HfCl4 adsorbed on a full inhibitor layer of 1-hexene (bound by BuCHCH2 → C6H11* + ½ H2; 4.4 per nm²) on clean Ru(0001) (1.57 nm² cell) was studied in r²SCAN+rVV10 (remark: not checked against measurements), where its energy of molecular adsorption, with negative values meaning bound equals -0.51 eV.

SiH2I2 adsorbed on a full inhibitor layer of (dimethylamino)trimethylsilane (bound by SiMe3(NMe2) + H* → SiC3H9* + C2H7N; 2.8 per nm²) on amorphous SiO2 surface with an OH density of 4.1 nm⁻² (1.45 nm² cell) was studied in transition-state theory on HSE06-D3(BJ)//r²SCAN+rVV10 (remark: not checked against measurements; one patch of a glass that a learned potential made; the slab has a lower form; with estimated vibrations), where its lg(k_des/s⁻¹), molecular desorption, T = 250 °C equals 12.4.

Within transition-state theory on HSE06-D3(BJ)//r²SCAN+rVV10, the reaction Hf(NEtMe)4 → HfC12H32N4(H)* (in which the surface's O-H bond parts, with what it took from the surface in brackets; Hf(NEtMe)4 = tetrakis(ethylmethylamido)hafnium) at a full inhibitor layer of acetylacetone (enol) (bound by Hacac + OH* → C5H7O2* + H2O; 3.3 per nm²), less one molecule per cell, on amorphous HfO2 surface with an OH density of 6.7 nm⁻² (1.19 nm² cell, gas at 10 Pa) (remark: not checked against measurements; a product has no bond to the surface, and might desorb; crowded by its periodic images; one patch of a glass that a learned potential made; the product can fall back, so it assumes a further step that takes 1 s; with estimated vibrations) is found to have a log10 of the net rate per site in s⁻¹ at 150 °C, ignoring competing reactions of -21.3, a log10 of the net rate per site in s⁻¹ at 250 °C, ignoring competing reactions of -20.7 and a log10 of the net rate per site in s⁻¹ at 350 °C, ignoring competing reactions of -20.3.

The reaction [CH3O3S]* + MoO2Cl2 → Cl* + [CH3O3S]MoO2Cl* at a full inhibitor layer of methanesulfonic acid (bound by MeSO3H → CH3SO3* + ½ H2; 5.6 per nm²) on clean TiN(100) surface (1.78 nm² cell) was studied in optB88-vdW//r²SCAN+rVV10 (remark: not checked against measurements; from a constrained structure, not a true saddle; its electronic state is in doubt), where its E_a from the adsorbed state equals 4.62 eV.

Tricarbonyl(cycloheptatriene)molybdenum adsorbed on a full inhibitor layer of butanal (bound by butanal → C4H7O* + ½ H2; 4.0 per nm²) on clean W(110) (1.48 nm² cell, gas at 10 Pa) was studied in transition-state theory on rev-vdW-DF2//r²SCAN+rVV10 (remark: not checked against measurements; with estimated vibrations), where its log10(θ) at adsorption-desorption equilibrium for the intact molecule, 250 °C, reactions ignored equals -10.6.

Within optB88-vdW//r²SCAN+rVV10, the reaction C2H5O* + H2O → EtOH + OH* at a full inhibitor layer of ethanol (bound by EtOH + OH* → C2H5O* + H2O; 3.4 per nm²) on amorphous MoO3 with 4.1 OH/nm² (model of the native oxide on Mo) (1.46 nm² cell) (remark: r2SCAN+rVV10 missed its lab check on layers' densities and losses; one patch of a glass that a learned potential made) is found to have an E_a from the adsorbed state of 0.71 eV, an E_TS − E(separated reactants) of 0.28 eV and a ΔE, separated reactants → separated products of 0.22 eV.

Within transition-state theory on r²SCAN+rVV10, the reaction AlHMe2 → AlMe2* + H* (AlHMe2 = hydridodimethylaluminium) at a full inhibitor layer of butanethiol (bound by BuSH → C4H9S* + ½ H2; 6.1 per nm²), less one molecule per cell, on clean Cu(111) (1.48 nm² cell, gas at 10 Pa) (remark: not checked against measurements; with estimated vibrations) is found to have an Arrhenius activation energy E_a with the adsorbed state as initial state, T = 250 °C of 0.32 eV, a log10 of the first-order pre-exponential factor for reaction of the adsorbed species in s⁻¹ at 250 °C of 13.2, a log10 of the forward rate constant from the adsorbed state (s⁻¹) at 250 °C of 10.1, a lg(k_rev/s⁻¹), T = 250 °C of 9.5 and a log10 of the reaction probability per surface collision at 250 °C of 0.0.

The reaction MoH(C5H5)2* + H2 → MoH2(C5H5)2* + H* (with that H on an atom that held the fragment, and then MoC10H12 leaves to the gas) on amorphous Ta2O5 surface with an OH density of 4.7 nm⁻² and chemisorbed O-MoH(C5H5)2* formed when MoCp2H2 reacts at O-H* and releases H2 (1.27 nm² cell, gas at 10 Pa) was studied in transition-state theory on optB88-vdW//r²SCAN+rVV10 (remark: not checked against measurements; one patch of a glass that a learned potential made; the precursor's own reaction is doubtful; the slab has a lower form), where its activation energy from the local Arrhenius slope for gaseous product desorption at 250 °C equals 1.34 eV and its common logarithm of k_des in s⁻¹ for the volatile product at 250 °C equals 5.6.

Bis(cyclopentadienyl)ruthenium adsorbed on amorphous Al2O3 slab terminated by 7.2 F per nm² (1.11 nm² cell) was studied in transition-state theory on ωB97M-V//r²SCAN+rVV10 (remark: not checked against measurements; one patch of a glass that a learned potential made; the slab has a lower form), where its E_a(molecular desorption, 250 °C) in the Arrhenius rate law equals 0.94 eV, its lg(k_des/s⁻¹), molecular desorption, T = 150 °C equals 5.4, its lg(k_des/s⁻¹), molecular desorption, T = 250 °C equals 7.6, its lg(k_des/s⁻¹), molecular desorption, T = 350 °C equals 9.0 and its lg(k_des/s⁻¹), molecular desorption, T = 450 °C equals 10.0.